Calculated properties

PET-OMat-S (machine-learned potential) gives ordered In0.5Al0.5Sb0.25As0.5P0.25 (No. 25) a volume of 27.1 Å³ per atom.